Computed values

With DFT-PBEsol, we obtain for SiGe (P-3m1) (under biaxial strain of +1% in the (0001) plane) a shear modulus (VRH average) of 51.87 GPa, an aggregate Young's modulus Y (VRH) of 126.5 GPa, a C11 of 149.8 GPa, a C12 of 43.53 GPa, a C13 of 27.72 GPa and a C33 of 180.0 GPa.